At the r2SCAN level, WNF (P3) shows a calculated VBM–CBM gap of 0.00 eV.